Computed values

DFT (PBE) predicts that PdNiGe(100) surface (#31) (7.8 Å thick layer) has a density of states N(E) averaged over approximately EF ± 0.2 eV of 0.640 states/eV per atom.